First-principles data

Calculations on a surface Mg atom (bonded to 5 O; 2.2 Å below the adsorbate-free surface's top heavy atom) beside the adsorbed product of the step Si2Cl6 → SiCl3* + SiCl3* (SiCl3 = trichlorosilyl) on bare MgO (100) substrate (adsorbed at a surface density of 0.71 × 10¹⁴ per cm²) with HSE06 ΔSCF on r2SCAN+rVV10 geometries (remark: its lab check passed, but had no case like this; its calibration, in a metal, may not carry over; the product may have lower forms) yield a core-level Mg 2p3/2 binding energy (from the vacuum level of the adsorbate-free surface, calibrated to one measured line) of 53.66 eV.
With HSE06 ΔSCF on r2SCAN+rVV10 geometries, we obtain for a Mg atom (in C5H5Mg; bonded to 5 C, and to 3 O of the surface) of the adsorbed product of the step O-H* + MgCp2 → O-Mg(C5H5)* + CpH on hydroxylated wurtzite ZnO(10-10), with 3.0 terminal OH, 3.0 bridging OH and 3.0 H2O per nm² (coverage 0.75 per nm²) (remark: its lab check passed, but had no case like this; its calibration, in a metal, may not carry over; the product may have lower forms) a core-level Mg 2p3/2 binding energy (from the vacuum level of the adsorbate-free surface, calibrated to one measured line) of 54.94 eV.
With r2SCAN ΔSCF on r2SCAN+rVV10 geometries, we obtain for a Mg atom (bonded to 5 C, and to 2 O of the surface) of intact adsorbed MgCp2 on hydroxylated monoclinic ZrO2 (-111) facet with 4.5 μ-OH groups per nm² (adsorbed at a surface density of 0.75 × 10¹⁴ per cm²) (remark: its lab check passed, but had no case like this; partly dissociated, with a bond stretched by over 18%; its calibration, in a metal, may not carry over; a bond of the surface opens) a core-level Mg 2p3/2 binding energy (from the vacuum level of the adsorbate-free surface, calibrated to one measured line) of 54.86 eV.
With PBEsol ΔSCF on r2SCAN+rVV10 geometries, we obtain for a Mg atom (in C5H5Mg; bonded to 5 C, and to 3 Ir of the surface) of reacted MgCp2 (split into C5H5Mg (on Ir) and C5H5 (on Ir)) on bare (111)-oriented iridium surface (adsorbed at a surface density of 0.98 × 10¹⁴ per cm²) (remark: its lab check passed, but had no case like this; its calibration, in a metal, may not carry over; other products may be lower) a core-level Mg 2p3/2 binding energy (from the Fermi level, calibrated to one measured line) of 49.45 eV.
With r2SCAN ΔSCF on r2SCAN+rVV10 geometries, we obtain for a Mg atom (in C5H5MgO3; bonded to C, and to 4 O of the surface) of the adsorbed product of the step O-Mg(C5H5)* + O3 → O-Mg(C5H5O3)* (earlier: MgCp2 binds at O-H and loses Cp as CpH) on OH-terminated α-cristobalite SiO2(101) bearing 4.9 single Si–OH groups per square nanometer (adsorbed at a surface density of 0.61 × 10¹⁴ per cm²) (remark: its lab check passed, but had no case like this; its calibration, in a metal, may not carry over; the product may have lower forms) a core-level Mg 2p3/2 binding energy (from the vacuum level of the adsorbate-free surface, calibrated to one measured line) of 55.91 eV.